Calculations on a P atom (in ClP; bonded to Cl, and to 3 Ir of the surface) of reacted PCl3 (split into ClP (on Ir) and 2 × Cl (on Ir)) on pristine Ir(111) (adsorbate coverage of 0.98 per nm²) with RPBE ΔSCF on r2SCAN+rVV10 geometries (remark: not checked against measurements; other products may be lower) yield an EB(P 2p3/2) + Φ(adsorbate-free surface) − EB(P 2p3/2 of P bonded to 3 Cl in gas-phase PCl3) of -4.20 eV.
Calculations on a P atom (bonded to 3 O and C) of intact adsorbed BuPO3H2 on hydroxylated monoclinic HfO2(-111), with 2.3 terminal OH and 2.3 bridging OH per nm² (coverage 0.76 per nm²) with HSE06 ΔSCF on r2SCAN+rVV10 geometries (remark: not checked against measurements; at best metastable, as a reacted form is lower) yield a core-level P 2p3/2 binding-energy shift (relative to P bonded to 3 O and C in gaseous BuPO3H2) of -0.72 eV.
Calculations on a P atom (in Cl2P; bonded to 2 Cl, and to O of the surface) of reacted PCl3 (split into Cl2P (on O) and HCl (with H from the slab, with no bond to the surface)) on hydroxylated α-Al2O3(0001), with 15.3 bridging OH per nm² (coverage 0.73 per nm²) with r2SCAN ΔSCF on r2SCAN+rVV10 geometries (remark: not checked against measurements; other products may be lower) yield a P 2p3/2 binding energy shift relative to P bonded to 3 Cl in gas-phase PCl3 of -2.69 eV, a P 2p3/2 XPS shift due to initial-state effects, relative to P with 3 bonded Cl neighbors in PCl3 vapor of -1.71 eV and a screening contribution to the P 2p3/2 binding energy shift with respect to P bound to 3 Cl atoms in gaseous PCl3 of -0.98 eV.
Calculations on a P atom (in PH2; bonded to 2 H, and to 2 Si of the surface) of reacted PH3 (split into PH2 (on Si) and H (on Si)) on bare (010) surface of NiSi (space group Pnma, b < a and b < c) (adsorbate coverage of 0.89 per nm²) with RPBE ΔSCF on r2SCAN+rVV10 geometries (remark: not checked against measurements; the thin slab distorts; the surface is metastable, as it has a lower form; other products may be lower) yield an EB(P 2p3/2) + Φ(adsorbate-free surface) − EB(P 2p3/2 of P bonded to 3 H in gas-phase PH3) of -2.22 eV.
Calculations on a P atom (bonded to 3 C, and to Cu of the surface) of intact adsorbed PMe3 on pristine Cu(111) (adsorbate coverage of 1.14 per nm²) with PBEsol ΔSCF on r2SCAN+rVV10 geometries (remark: not checked against measurements) yield a core-level P 2p3/2 binding-energy shift (relative to P bonded to 3 C in gaseous PMe3, after adding the adsorbate-free surface's work function) of -0.12 eV.
With RPBE ΔSCF on r2SCAN+rVV10 geometries, we obtain for a P atom (in HP; bonded to H, and to 3 Rh of the surface) of reacted PH3 (split into HP (on Rh) and 2 × H (on Rh)) on pristine Rh(111) (adsorbate coverage of 1.01 per nm²) (remark: not checked against measurements; other products may be lower) an EB(P 2p3/2) + Φ(adsorbate-free surface) − EB(P 2p3/2 of P bonded to 3 H in gas-phase PH3) of -2.73 eV.